Computed values

formula  case  theory  S_rel (298 K, 1 bar, separated reactants as zero) [J/(mol K)]  chlorine–zinc interatomic distance for the additional bond joining the reactants [Å]  order of the additional chlorine-zinc bond between the two reacting species from Mayer analysis  Hirshfeld charge of the first reactant fragment [e]
product complex for the gas-phase ligand-exchange reaction SiCl2(CH2CH3)2 + Zn(C2H5)2 → SiCl(CH2CH3)3 + Zn(C2H5)Cl  singlet spin state  ωB97X-D3(BJ)  -166.8  2.70  0.20  -0.16